First-principles data

Within HSE06, Ag₃SF₂ (space group Immm, #71) is found to have a density of states within about 0.2 eV of the Fermi level of 0.232 states/eV per atom.
Sr₂CaAg₆ intermetallic (space group P6/mmm, #191) was studied in AM05, where its density of states within about 0.2 eV of the Fermi level equals 0.354 states/eV per atom.
Within HISS+SOC, a (101) thin film of HfPt₂ intermetallic (about 13 Å thick ({301} on the underlying tetragonal axes), with Ni for the outermost Pt) is found to have a density of states within about 0.2 eV of the Fermi level of 0.333 states/eV per atom.
The (100) surface plane of CaAg₃In intermetallic (space group I4mm, #107) (6.2 Å film) was studied in rev-vdW-DF2, where its density of states within about 0.2 eV of the Fermi level equals 0.599 states/eV per atom.
Nb₈Rh intermetallic (space group I4/mmm, #139) was studied in r2SCAN, where its density of states within about 0.2 eV of the Fermi level equals 0.844 states/eV per atom.
The (10-11) surface of Ta10Ge7 (space group P-31m) (8.4 Å film) was studied in HSE06, where its density of states within about 0.2 eV of the Fermi level equals 0.325 states/eV per atom.
The (110) surface plane of TiRh₅Ga₄ intermetallic (space group P4/mmm, #123) (8.3 Å film) was studied in PBEsol, where its density of states within about 0.2 eV of the Fermi level equals 0.510 states/eV per atom.
Within PBEsol, the (001) surface plane of Pd₂AsTe (space group P2₁/c, #14) (8.6 Å film) is found to have a density of states within about 0.2 eV of the Fermi level of 0.499 states/eV per atom.